DFT results

- Ni(cyclo[CCHCHCHCH])(NO) adsorbed on Al/Ni-terminated NiAl(110): rev-vdW-DF2 longest Ni–C bond in the adsorbed species 2.15 angstrom, longest C-C bond length in the adsorbate 1.47 angstrom, d_Ni–N of the adsorbed species 1.86 angstrom, d_N–O of the adsorbed species 1.41 angstrom